DFT results

Within r2SCAN molecular dynamics, the O recoil in Si2N2O (disilicon dinitride oxide) (single 22.6 eV recoil event, 200-atom sinoite supercell with a > b > c at 0 K, struck atom 2-fold coordinated by Si, momentum along [-0.39 1 -0.21], at 48° to the direction of a bonded atom, initial line of flight passing 0.6 Å from the N atom 2.6 Å ahead) is found to have a minimum O–Si pair separation r_min attained in the simulation box of 1.34 Å and a minimum Si–Si distance reached in the cell of 2.52 Å.